{"formula": "Cs2I6PbV", "sg": "Fm-3m, cubic", "xc": "PET-OMat-S (machine-learned potential)", "remark": "without LO-TO splitting", "highest zone-center phonon [cm⁻¹]": 156}
{"formula": "rocksalt HfN", "sg": "Fm-3m, cubic", "case": "+1.5% equibiaxial strain in (001)", "xc": "DFT-PBE", "lowest optical phonon at the zone centre (negative if imaginary) [cm⁻¹]": 436.9}
{"formula": "Pb3ZrTi2O9", "sg": "Pmm2", "case": "-1% biaxial strain in the (100) plane", "xc": "PET-MAD-S 1.6 (machine-learned potential)", "volume [Å³ per atom]": 13.3}
{"formula": "CaLa2FeO6", "sg": "R-3", "case": "+0.5% uniaxial strain along [0001]", "xc": "PBE+U", "largest spin moment on one atom [μB]": 3.732}
{"formula": "N5Nb4Ta", "sg": "P-6m2, hexagonal", "case": "uniaxially strained by +2% along [11-20], zero transverse strain", "xc": "DFT-r2SCAN", "remark": "doubtful", "density of states within about 0.2 eV of the Fermi level [states/eV per atom]": 0.064}
{"formula": "GeNdSi", "sg": "Imma, orthorhombic", "case": "(001) in-plane biaxial strain of -4.5%, no out-of-plane cell relaxation", "xc": "DFT-PBE", "magnetic moment [μB per atom]": 1.15}
{"formula": "AuInSn", "sg": "Cm, monoclinic", "case": "+1% equibiaxial strain in (001)", "xc": "PW91", "density of states within about 0.2 eV of the Fermi level [states/eV per atom]": 0.326}
{"formula": "HfO8Ti3", "sg": "Immm, orthorhombic", "xc": "DFT-r2SCAN", "lattice constant a [Å]": 6.054, "lattice constant b [Å]": 6.560, "lattice constant c [Å]": 6.609, "density [g/cm³]": 5.694, "mean distance to the nearest neighbour [Å]": 1.965, "shortest distance from Ti to its first shell of neighbours [Å]": 1.943}